Simulation summary

We ran PET-OMat-S (machine-learned potential) on ordered Ta0.25Nb0.75B in Pm-3m and found that its volume is 12.3 Å³/atom.

We ran HSE06 hybrid DFT on ScIn3Ga2Al4N10 in C2 and found that its volume is 12.4 Å³/atom.

We ran PET-OMat-S (machine-learned potential) on La3Pt2NiSn3 in P-62m and found that its volume is 23.6 Å³/atom.

When Ta2CoNi5Al4 in I4/mmm is calculated with r2SCAN meta-GGA, the volume is 12.4 Å³/atom.

When ordered TiMn4Al0.25Ga0.75 in P-43m is calculated with GGA-PBEsol, the volume is 11.9 Å³/atom.

We ran BEEF-vdW on K2RbAuBr2 in Imm2 and found that its volume is 41.9 Å³/atom.

When CdZnPb2As4 in I-4 is calculated with SG4, the volume is 27.8 Å³/atom.

We ran GGA-PBEsol on HfTiSi4 in Pmma and found that its volume is 14.9 Å³/atom.

When ordered Tl8Al0.5Ga0.5 in C2/m is calculated with HSE06 hybrid DFT, the volume is 29.1 Å³/atom.

We ran r2SCAN meta-GGA on thortveitite-type calcium pyroarsenate in C2/m and found that its volume is 14.4 Å³/atom.

We ran HSE06 hybrid DFT on InGa2As3 in C2 and found that its volume is 24.7 Å³/atom.

We ran GGA-PBEsol on ordered PtI1.5BrCl0.5 in P1 and found that its volume is 29.6 Å³/atom.